First-principles data

r2SCAN+U run on Ce3HfO7 in Cmcm finished: O 2p orbital occupancy per atom = 4.8, O 2p-band center vs. EF (occupied states) = -3.95 eV
r2SCAN run on LiGdCr2O8 in I-4m2 finished: me* in the ab plane = 1.2 m0, electron effective mass along [001] = 1.2 m0
r2SCAN run on BaIn2Si2 in Cmcm finished: mean net atomic charge of Ba from Bader analysis = 1.31 e, mean net atomic charge of In from Bader analysis = 0.03 e, mean net atomic charge of Si from Bader analysis = -0.69 e
r2SCAN run on Nb2Pd3Se8 in Pbam finished: elastic constant C11 = 28.0 GPa, elastic constant C12 = 13.0 GPa, elastic constant C13 = 9.4 GPa, elastic constant C22 = 44.9 GPa, elastic constant C23 = 11.9 GPa, elastic constant C33 = 115 GPa
r2SCAN+rVV10 run on AgMnTe2 in P1 finished: DOS at EF with SOC = 0.29 per eV per atom
r2SCAN run on Zr5Co2Au in I4/mcm finished: formation energy per atom = -0.28 eV atom⁻¹
r2SCAN run on Gd2CBr in P63/mmc finished: elastic constant C11 = 143 GPa, elastic constant C12 = 38.6 GPa, elastic constant C13 = 39.5 GPa, elastic constant C33 = 124 GPa, elastic constant C44 = 41.2 GPa
r2SCAN+U run on MnF4 in I41/a finished: elastic constant C16 = 1.6 GPa